Task: estimate the HISS result for Zr3Pd3PtAs4 [Cm] (remark: doubtful: it includes the strain energy of another functional's geometry).
Answer: mixing enthalpy with respect to I-42m Zr3Pt4As4 and I-42m Zr3Pd4As4 -0.682 meV per atom

Task: estimate the HSE06 result for Zr3PdPt3As4 [Cm].
Answer: mixing enthalpy with respect to I-42m Zr3Pt4As4 and I-42m Zr3Pd4As4 -0.841 meV per atom